Computed values

r2SCAN+rVV10 run on non-crystalline InGaZnO4 carrying 6.9 OH per nm² of surface, surface O atom (bonded to Ga, and to Ta of the adsorbate; 0.6 Å above the adsorbate-free surface's top heavy atom) beside the adsorbed product of the step O-H* + O-Ta(NtBu)(NEt2)2* → (O)2Ta(NtBu)(NEt2)* + HNEt2 (earlier: Ta(NtBu)(NEt2)3 binds at O-H and loses NEt2 as HNEt2), surface coverage 0.86 nm⁻² (remark: one small patch, and a learned potential made the glass; the surface is metastable, as it has a lower form; the product may have lower forms) finished: length of the O–Ga bond = 1.80 Å, length of the O-Ta bond to the adsorbed species = 1.95 Å